Calculated properties

* ZrSi (space group F-43m, No. 216): DFT-PBEsol density ρ 3.642 g/cm3, average distance from each atom to its closest neighbor 2.604 Å, lattice constant a 6.015 Å, minimum Zr–neighbor distance d_min 2.604 Å; vs observed: ZrSi (FeB type, Pnma): density 5.66 g/cm³